Boltzmann equation in r2SCAN predicts that NiAs-type AlAs in P63/mmc has a ratio of coherence conductivity κc to total lattice thermal conductivity κL at 300 K (BTE with the r2SCAN functional) of 5.53 % and a mean ratio of phonon line width to phonon frequency at 300 K (DFT-BTE, r2SCAN) of 4.62 %.
Boltzmann equation in r2SCAN predicts that orthorhombic BeN2Si in Pmc2_1 has a ratio of coherence conductivity κc to total lattice thermal conductivity κL at 300 K (BTE with the r2SCAN functional) of 0.06 %, a max/min LTC anisotropy at 300 K (DFT-r2SCAN + BTE) of 1.94, a minimum principal component of κph(300 K) from the BTE at the r²SCAN level of 141.38 W/m-K, a mean ratio of phonon line width to phonon frequency at 300 K (DFT-BTE, r2SCAN) of 0.15 % and an average lattice thermal conductivity at 300 K (r2SCAN) of 194.7 W/m-K.
Boltzmann equation in r2SCAN gives monoclinic O3YZr in C2 a ratio of coherence conductivity κc to total lattice thermal conductivity κL at 300 K (BTE with the r2SCAN functional) of 28.13 %, a max/min LTC anisotropy at 300 K (DFT-r2SCAN + BTE) of 1.11, a minimum principal component of κph(300 K) from the BTE at the r²SCAN level of 2.61 W/m-K, a mean ratio of phonon line width to phonon frequency at 300 K (DFT-BTE, r2SCAN) of 3.78 %, an average lattice thermal conductivity at 300 K from the Boltzmann transport equation with r2SCAN of 2.74 W/m-K and a r2SCAN orientationally averaged lattice thermal conductivity κ_lat for 50 nm grains at 300 K of 1.8 W/m-K.
Boltzmann equation in r2SCAN+rVV10 gives rhombohedral CuS3TmZn in R3m a ratio of coherence conductivity κc to total lattice thermal conductivity κL at 300 K (BTE with the r2SCAN functional) of 2.61 %, a max/min LTC anisotropy at 300 K (DFT-r2SCAN + BTE) of 1.72, a minimum principal component of κph(300 K) from the BTE at the r²SCAN level of 4.12 W/m-K, a mean ratio of phonon line width to phonon frequency at 300 K (DFT-BTE, r2SCAN) of 2.31 % and an average lattice thermal conductivity at 300 K (r2SCAN+rVV10) of 6.1 W/m-K.
Boltzmann equation in r2SCAN predicts that Cs4BiSb3 in P-1 has a ratio of coherence conductivity κc to total lattice thermal conductivity κL at 300 K (BTE with the r2SCAN functional) of 21.00 %, a max/min LTC anisotropy at 300 K (DFT-r2SCAN + BTE) of 1.75, a minimum principal component of κph(300 K) from the BTE at the r²SCAN level of 0.25 W/m-K, a mean ratio of phonon line width to phonon frequency at 300 K (DFT-BTE, r2SCAN) of 5.00 % and an average lattice thermal conductivity at 300 K (r2SCAN) of 0.34 W/m-K.
Boltzmann equation in r2SCAN+rVV10 gives tetragonal AuBa2P in I4_1/amd a ratio of coherence conductivity κc to total lattice thermal conductivity κL at 300 K (BTE with the r2SCAN functional) of 7.69 %, a max/min LTC anisotropy at 300 K (DFT-r2SCAN + BTE) of 2.03, a minimum principal component of κph(300 K) from the BTE at the r²SCAN level of 0.95 W/m-K, a mean ratio of phonon line width to phonon frequency at 300 K (DFT-BTE, r2SCAN) of 3.66 % and an average lattice thermal conductivity at 300 K from the Boltzmann transport equation with r2SCAN of 1.60 W/m-K.
Boltzmann equation in r2SCAN predicts that rhombohedral N2NbY in R3m has a ratio of coherence conductivity κc to total lattice thermal conductivity κL at 300 K (BTE with the r2SCAN functional) of 0.09 %, a max/min LTC anisotropy at 300 K (DFT-r2SCAN + BTE) of 1.48, a minimum principal component of κph(300 K) from the BTE at the r²SCAN level of 40.59 W/m-K, a mean ratio of phonon line width to phonon frequency at 300 K (DFT-BTE, r2SCAN) of 0.42 % and an average lattice thermal conductivity at 300 K from the Boltzmann transport equation with r2SCAN of 53.62 W/m-K.
Boltzmann equation in r2SCAN gives orthorhombic BaBr3Na in Cmcm a ratio of coherence conductivity κc to total lattice thermal conductivity κL at 300 K (BTE with the r2SCAN functional) of 22.00 %, a max/min LTC anisotropy at 300 K (DFT-r2SCAN + BTE) of 1.71, a minimum principal component of κph(300 K) from the BTE at the r²SCAN level of 0.45 W/m-K, a mean ratio of phonon line width to phonon frequency at 300 K (DFT-BTE, r2SCAN) of 7.00 % and an average lattice thermal conductivity at 300 K (r2SCAN) of 0.66 W/m-K.
Boltzmann equation in r2SCAN+rVV10 gives monoclinic AgCuGa2Se2Te2 in C2 a ratio of coherence conductivity κc to total lattice thermal conductivity κL at 300 K (BTE with the r2SCAN functional) of 4.47 %, a max/min LTC anisotropy at 300 K (DFT-r2SCAN + BTE) of 1.31, a minimum principal component of κph(300 K) from the BTE at the r²SCAN level of 1.92 W/m-K, a r2SCAN+vdW average phonon linewidth-to-frequency ratio at 300 K of 3.0 % and an average lattice thermal conductivity at 300 K from the Boltzmann transport equation with r2SCAN of 2.21 W/m-K.
Boltzmann equation in r2SCAN predicts that monoclinic Gd2GeO5 in P2_1/c has a ratio of coherence conductivity κc to total lattice thermal conductivity κL at 300 K (BTE with the r2SCAN functional) of 21.63 % and a mode-averaged phonon linewidth normalized by frequency at 300 K with the r2SCAN meta-GGA of 2.9 %.
Boltzmann equation in r2SCAN+rVV10 predicts that tetragonal Cs2GeMgTe4 in I-42m has a ratio of coherence conductivity κc to total lattice thermal conductivity κL at 300 K (BTE with the r2SCAN functional) of 6.21 %, a max/min LTC anisotropy at 300 K (DFT-r2SCAN + BTE) of 2.22, a minimum principal component of κph(300 K) from the BTE at the r²SCAN level of 0.76 W/m-K, a mean ratio of phonon line width to phonon frequency at 300 K (DFT-BTE, r2SCAN) of 2.10 % and an average lattice thermal conductivity at 300 K (r2SCAN+rVV10) of 1.07 W/m-K.
Boltzmann equation in r2SCAN+rVV10 predicts that cristobalite-like GeSe2 in I-42d has a ratio of coherence conductivity κc to total lattice thermal conductivity κL at 300 K (BTE with the r2SCAN functional) of 2.00 %, a max/min LTC anisotropy at 300 K (DFT-r2SCAN + BTE) of 1.57, a vdW-corrected r2SCAN phonon thermal conductivity κph in the direction of poorest heat conduction at 300 K of 3.00 W/m-K, a mean ratio of phonon line width to phonon frequency at 300 K (DFT-BTE, r2SCAN) of 0.90 % and an average lattice thermal conductivity at 300 K from the Boltzmann transport equation with r2SCAN of 3.60 W/m-K.
Boltzmann equation in r2SCAN+rVV10 gives trigonal Ga3LiP4Sn in P3m1 a ratio of coherence conductivity κc to total lattice thermal conductivity κL at 300 K (BTE with the r2SCAN functional) of 0.97 %, a κ_lat anisotropy (most conductive over least conductive direction) at T = 300 K in r2SCAN with a dispersion correction of 8.3, a vdW-corrected r2SCAN phonon thermal conductivity κph in the direction of poorest heat conduction at 300 K of 1.74 W/m-K, a r2SCAN+vdW average phonon linewidth-to-frequency ratio at 300 K of 2.1 % and an average lattice thermal conductivity at 300 K from the Boltzmann transport equation with r2SCAN of 10.14 W/m-K.
Boltzmann equation in r2SCAN predicts that orthorhombic InMg2N4P in Pmn2_1 has a ratio of coherence conductivity κc to total lattice thermal conductivity κL at 300 K (BTE with the r2SCAN functional) of 0.58 %, a κL,max/κL,min (r2SCAN, 300 K) of 1.3, a lattice thermal conductivity along the least conductive direction at 300 K (r2SCAN) of 25.15 W/m-K, a mode-averaged phonon linewidth normalized by frequency at 300 K with the r2SCAN meta-GGA of 0.6 % and an average lattice thermal conductivity at 300 K from the Boltzmann transport equation with r2SCAN of 30.69 W/m-K.
Boltzmann equation in r2SCAN gives Mg2NbO2F3 in Imm2 a ratio of coherence conductivity κc to total lattice thermal conductivity κL at 300 K (BTE with the r2SCAN functional) of 3.27 %, a κL,max/κL,min (r2SCAN, 300 K) of 5.6, a lattice thermal conductivity along the least conductive direction at 300 K (r2SCAN) of 4.17 W/m-K, a mode-averaged phonon linewidth normalized by frequency at 300 K with the r2SCAN meta-GGA of 1.0 % and an average lattice thermal conductivity at 300 K from the Boltzmann transport equation with r2SCAN of 13.81 W/m-K.
Boltzmann equation in r2SCAN predicts that AgCuGa2O4 in P-6m2 has a ratio of coherence conductivity κc to total lattice thermal conductivity κL at 300 K (BTE with the r2SCAN functional) of 1.23 %, a max/min LTC anisotropy at 300 K (DFT-r2SCAN + BTE) of 1.41, a minimum principal component of κph(300 K) from the BTE at the r²SCAN level of 19.74 W/m-K, a mean ratio of phonon line width to phonon frequency at 300 K (DFT-BTE, r2SCAN) of 1.62 %, an average lattice thermal conductivity at 300 K from the Boltzmann transport equation with r2SCAN of 22.46 W/m-K and a r2SCAN orientationally averaged lattice thermal conductivity κ_lat for 50 nm grains at 300 K of 10.3 W/m-K.